First-principles data

Crystal & Case & Method & Remark & Change in ideal work of separation per segregant atom, Rice-Wang thermodynamic model, segregant at its most favourable site on either fracture surface (negative if embrittling) [eV] & Change in the Griffith work of interfacial separation due to the solute (most stable site on either fracture surface) [J/m^2] \\
\hline
N at the Σ9 (221)[1-10] symmetric tilt grain boundary in fcc Rh & one solute atom per 0.87 nm² & r²SCAN & only its sign was checked against measurements; the host has moments that may be an artifact & -1.04 & -0.19 \\